LiMg2GaTe4 (space group I-42m, no. 121) / r²SCAN+rVV10 / modulus of rigidity 13 GPa / E 36 GPa